Formula	Symmetry	Case	Functional	Result	measured
monoclinic CaZrCo₄Si₄	C2/m	(010) surface plane, 7.6-Å-thick slab	PBE	calculated band gap 0.00 eV	-
SnO2	P3221	(0001) surface, 8.5 Å film	HSE06@PBE	electron affinity (EA) 5.62 eV	SnO2 (rutile, P42/mnm): electron affinity = 4.5 eV (approximate, from conduction band minimum versus vacuum)